r²SCAN gives Ta₂WMoN₄ (space group Pmm2, orthorhombic) a lattice parameter along the a axis of 2.869 Å, a lattice constant b of 2.899 Å, a lattice parameter c of 10.05 Å, a mass per unit volume of 13.86 g/cm³ and a mean nearest-neighbor separation of 2.197 Å.
HSE gives CaV₂O₆ (space group C2/m, monoclinic) a mean atomic volume of 15.1 Å³/atom.
vdW-DF predicts that BaMg₂Si₂ (space group I4/mmm, tetragonal) has a computed band gap of 0.00 eV.
GGA-PBEsol predicts that Be₂Ge₂P₃Bi (space group C2, monoclinic) (remark: without LO-TO splitting) has an ω_max(Γ) of 597 cm^-1.
r2SCAN+D3(BJ) predicts that SbTe₂ (space group C2/m, monoclinic) (remark: without LO-TO splitting) has an ω_max(Γ) of 179 cm^-1.
SCAN predicts that ZnCu (space group P-6m2) has a DOS near E_F (about ±0.2 eV) of 0.284 states/eV per atom and a ⟨v_F⟩ of 10.63 10⁵ m/s.
HSE gives Mg₂PtO₄ (space group Pbam, orthorhombic) a computed minimum vertical band gap of 3.922 eV.
GGA-PBEsol predicts that Fr4ZnP2 (space group R-3m) has a mean atomic volume of 42.6 Å³/atom.
LDA predicts that Ba₂HFCl₂ (space group P4̄m2, tetragonal) (remark: doubtful: it includes the strain energy of another functional's geometry) has a formation energy of -2.64 eV atom⁻¹.
WC predicts that Sc₃SeS₂ (space group Cmcm, orthorhombic) (remark: doubtful: it includes the strain energy of another functional's geometry) has a ΔE_mix vs. P63/mmc ScS and P63/mmc ScSe of 10.45 meV/atom.
HISS predicts that VFe₄AlSi₂ (space group R3̄m, rhombohedral) ((101̄0)-plane biaxial strain: -2.25%) has a computed minimum vertical band gap of 2.217 eV, an energy relative to the unstrained structure of 22.39 meV/atom and an average in-plane stress (tensile positive) of -16.11 GPa.
PET-MAD-S 1.6+D3(BJ) (machine-learned potential) predicts that NaRhSe₂ (space group R3m, rhombohedral) (remark: doubtful: the cell is unstable against strain in DFT) has an elastic stiffness coefficient c11 of 112.6 GPa, an elastic stiffness coefficient c12 of 44.97 GPa, an elastic stiffness coefficient c13 of 33.50 GPa, an elastic stiffness coefficient c33 of 110.2 GPa and an elastic stiffness coefficient c44 of -27.20 GPa.
r²SCAN gives CsMgAgTe₂ (space group Cmme, orthorhombic) a mass per unit volume of 4.706 g/cm³, a mean nearest-neighbor separation of 2.949 Å, a lattice parameter along the a axis of 6.765 Å, a lattice constant b of 15.68 Å, a lattice parameter c of 6.921 Å and a Te-site bond length averaged over the 3 nearest neighbours of 2.764 Å.
HSEsol gives ordered Hf₀.₅Zr₀.₅Cu₂ (space group F4̄3m, cubic) a computed band gap of 0.00 eV.
r2SCAN+D4 predicts that CsNa2BiBr6 (space group R3) (+2.4% biaxial strain in the (0001) plane) has a lowest optical-branch frequency at the BZ center (negative for an imaginary mode) of 28.01 cm^-1, an average ε_∞ of 3.218, a static refractive index n(0) averaged over directions of 1.794 and a Δn (n_e − n_o) of -0.025.
rSCAN gives InAl₅AsSb₅ (space group P3m1, trigonal) a computed band gap of 0.85 eV.